With GGA-PBEsol, we obtain for K₂NbRuO₆ in Fm3̄m a density of states within about 0.4 eV of the Fermi level of 0.451 states/eV per atom.